First-principles data

cubic AlCu2Pt in F-43m, (1 1 0) face, 6.3 Å thin film | HSE12s (remark: doubtful) | electronic DOS in a window of about ±0.2 eV centered on the Fermi energy: 0.355 states/eV per atom
ZnTaVO6 in Cm | MN12-SX | computed band gap: 3.78 eV
cinnabar-type CdTe in P3121, Hg substituting for Cd, 1 in 12 | AM05 (remark: doubtful: it includes the strain energy of another functional's geometry) | energy of substitution: 0.46 eV
Hf2AsP in R3m, (11-20) surface, 10.9 Å film | LDA (remark: doubtful: it includes the strain energy of another functional's geometry) | surface energy σ: 2.06 J/m2
tetragonal NiRhSi2 in P4mm, Ni-site Cu, 1-in-8 replacement | HSE | energy of substitution: 0.73 eV
Rb2CdSnTe4 in I-42m | HSE | mean atomic volume: 37.8 Å^3/atom
tetragonal FeRu2Nb in P4/mmm | SevenNet-l3i5 (machine-learned potential) | VRH shear modulus G: 55.74 GPa | isotropic Young's modulus in the Voigt–Reuss–Hill (VRH) scheme: 156.7 GPa | elastic tensor component C11: 294.1 GPa | elastic tensor component C12: 263.1 GPa | elastic tensor component C13: 255.0 GPa | elastic tensor component C33: 386.3 GPa
Ti2Pd3 in Cmcm, (010) surface, 4.7 Å film | r²SCAN | surface energy σ: 1.65 J/m2
rhombohedral TaZrHfSe6 in R3 | r²SCAN+D3(BJ) | electronic DOS in a window of about ±0.2 eV centered on the Fermi energy: 0.404 states/eV per atom
tetragonal MoW2 in I4/mmm, (0 0 1) face, 9.4 Å thin film | r²SCAN | vacuum work function: 4.10 eV
rhombohedral Ga6PdPtBa2 in R-3m, neutral Pt vacancy, 40-site supercell, all Δμ = 0 relative to the elemental phases | r²SCAN | defect formation energy: 2.70 eV
monoclinic Ga2Fe7Sc3 in C2/m, neutral Fe vacancy (7-fold site), 36-site supercell, all Δμ = 0 relative to the elemental phases | r²SCAN+rVV10 (remark: doubtful: it includes the strain energy of another functional's geometry) | defect formation energy: 2.17 eV
tetragonal AgPd2Hf in P4/mmm, (1 1 0) face, 9.6 Å thin film | HSE12s (remark: doubtful: it includes the strain energy of another functional's geometry) | surface energy σ: 1.42 J/m2
cubic TiNaCs2F6 in Fm-3m | GGA-PBEsol | electronic DOS in a window of about ±0.4 eV centered on the Fermi energy: 0.420 states/eV per atom | spin polarisation near the Fermi level: 99.63 % | maximum local spin moment: 0.765 Bohr magnetons
UPt in R-3m, (11-20) surface, 4.3 Å film | HSE (remark: doubtful: it includes the strain energy of another functional's geometry) | surface energy σ: 1.22 J/m2
Sr2OsH6 in Fm-3m, (110) surface, 8.0 Å film | HSE | computed band gap: 2.47 eV
In3GaP3Sb in Amm2, (010) surface, 12.5 Å film | GGA-PBEsol | computed direct gap E_g,dir: 0.205 eV
Rb4IrO4 in I4/m | LDA (remark: not the ground state; doubtful: it includes the strain energy of another functional's geometry) | formation energy: -1.49 eV atom⁻¹
tetragonal Al3Ni2Mn in P4/mmm, (1 1 0) face, 7.9 Å thin film | LDA | computed band gap: 0.00 eV
trigonal Ti4ZrS10 in P-3m1, neutral S-on-Ti antisite defect (site 2 of 2), 45-site supercell, all Δμ = 0 relative to the elemental phases | LDA (remark: doubtful: it includes the strain energy of another functional's geometry) | defect formation energy: 4.99 eV
rhombohedral Zn2AgMg4Sr in R-3m, Ag-site Cd, 1-in-4 replacement | r²SCAN | a: 4.668 Å | lattice parameter c: 29.42 Å | mean dopant–neighbour distance over the 8 closest atoms: 2.884 Å | volume change per atom: 0.716 %
hexagonal PbCuY in P6_3mc, (10-10) face, 7.9 Å thin film | GGA-PBEsol | electronic DOS in a window of about ±0.2 eV centered on the Fermi energy: 0.601 states/eV per atom
Zr3N2 in R3m, neutral N vacancy (site 1 of 2), 35-atom cell | r²SCAN | electronic DOS in a window of about ±0.4 eV centered on the Fermi energy: 0.591 states/eV per atom
trigonal Al2C in P-3m1, (11-20) face, 4.6 Å thin film | r²SCAN | vacuum work function: 4.92 eV
triclinic Hf3Ge in P1, neutral Hf self-interstitial, Ge-rich limit, 32-atom supercell | vdW-DF2 (remark: doubtful: it includes the strain energy of another functional's geometry) | defect formation energy: 5.51 eV
SnS2 in R-3m, sheet, 2 layers | rVV10 | harmonic average of the effective mass of holes over crystal directions: 1.860 m_0
monoclinic W3NbSSe7 in Pm, neutral W vacancy (site 3 of 3), supercell of 24 atoms | HISS | electronic DOS in a window of about ±0.4 eV centered on the Fermi energy: 0.226 states/eV per atom
rhombohedral RuNi2CaO6 in R3, neutral He interstitial, supercell of 40 atoms | PBEsol+DMFT | largest long-lived d-shell local moment in the paramagnetic state: 2.371 Bohr magnetons | largest equal-time local magnetic moment of any d shell: 2.706 Bohr magnetons
tetragonal Bi2Ti in I4/mcm, (1 0 1) face, 6.7 Å thin film | HSE | electronic DOS in a window of about ±0.2 eV centered on the Fermi energy: 0.471 states/eV per atom
orthorhombic CrMo4W4 in Fmmm, (0 1 0) face, 18.7 Å thin film | SG4 (remark: doubtful: it includes the strain energy of another functional's geometry) | surface energy σ: 3.68 J/m2
hexagonal AuKTe in P6_3/mmc | HSE | formation energy: -0.74 eV atom⁻¹
Sc3Pd2Zn7 in C2/m, neutral Sc-on-Zn antisite (site 2 of 3), 36-atom cell | r²SCAN+SOC | electronic DOS in a window of about ±0.4 eV centered on the Fermi energy: 0.678 states/eV per atom